{"formula": "bare wz-ZnO(10-10) slab", "case": "etch step *OH + *OH → *O + H2O(g) (H2O forming from OH and a neighbouring OH; once the site has reacted with 2 HF), supercell cross-section 1.34 nm²", "xc": "r2SCAN+rVV10", "remark": "charges from the smooth valence density", "partial charge (Bader) on the reacting hydrogen at the transition state [e]": 0.62}